Calculated properties

r2SCAN+D4 gives Bi2Po2Se (R-3m) an E_form of -0.28 eV atom⁻¹. r2SCAN+rVV10 gives TaNb4Sb2Te2 (C2/m) a mean atomic volume of 21.5 Å³/atom. DFT-r2SCAN predicts that HfZnP2 (P3m1) has an E_form of -0.76 eV atom⁻¹. DD-r2SCANH with spin-orbit coupling gives Sr2CdP2 (Pmmn) a lowest direct band-to-band transition energy minus band gap in DD-r2SCANH of 0.00 eV. DFT-HSE06 predicts that Cs6OS2 (Fm-3m) has a calculated Eg (direct) of 3.04 eV. DFT-PBEsol predicts that ThAuSi (P-6m2) has a bulk resistivity at room temperature of 91.7 uOhm cm. DFT-r2SCAN predicts that MgPdGa (P6_3/mmc) has a total magnetic moment per atom of 0.00 Bohr magnetons per atom. DD-RSH-CAM with spin-orbit coupling predicts that TlCl (Pm-3m) has a calculated excess of the smallest direct bandgap over the fundamental bandgap at the DD-RSH-CAM level of 0.26 eV. DFT-r2SCAN predicts that Ta3CAs2 (P6_3/mmc) has a r2SCAN resistivity of a square wire of width 8 nm at room temperature of 49.0 uOhm cm. PBEsol, Reuss's bound at 300 K gives scheelite-type calcium wolframate a Reuss lower bound on the bulk modulus at room temperature from GGA-PBEsol of 76 GPa. In experiments on CaWO4 (I41/a), the bulk modulus is 78 GPa. DFT-r2SCAN predicts that BaCa2PN (Cc) (remark: without LO-TO splitting) has a top zone-centre optical mode of 424 1/cm. a learned potential, quasi-harmonic to first order, on a structure that the potential relaxed and DFT didn't predicts that Pr2MgAu5Cd2 (R-3m) has a direction-averaged linear CTE at room temperature (MLIP) of 15.7 ppm/K, a linear thermal expansivity α averaged over 300–1000 K with a machine-learned force field of 15.9 ppm/K, a Grüneisen γ (300 K, ML potential) of 2.30, a thermal pressure coefficient αK_T at room temperature (MLIP) of 4.37 MPa/K, a lattice thermal expansion coefficient (1/a)(da/dT) at room temperature with an ML potential of 17.1 ppm/K and a MLIP-predicted axial thermal expansion coefficient αb at room temperature of 17.1 ppm/K.